Simulation summary

We ran PET-OMAD-S (machine-learned potential) on Ti5Zn3 (Cmmm) and found that its bulk modulus is 115 GPa.

We ran r²SCAN on CaCu6Si2 (P4/mmm) and found that its bulk modulus is 119 GPa.

We ran PET-MAD-S 1.6 (machine-learned potential) on Ag₃AsS₃Te (R3m) (remark: doubtful: it relaxed to a cell whose proportions differ from the given one's by over 8%) and found that its bulk modulus is 12 GPa.

We ran MACE-MPA-0 (machine-learned potential) on Ru₇Ga₃ (C2/m) (keeping the Fe₇Ga₃ lattice) and found that its bulk modulus is 517 GPa.

When Rb₄Te₃Se (Pm) is calculated with PBEsol, the bulk modulus is 15 GPa.

When Ag₂SrO₂ (P-3m1) (keeping the Na₂SrO₂ lattice) is calculated with r²SCAN, the bulk modulus is 123 GPa.

When RhAl (P2₁3) is calculated with r²SCAN, the bulk modulus is 195 GPa.

We ran PBEsol on Ba4CoAu (C2/m) and found that its bulk modulus is 14 GPa.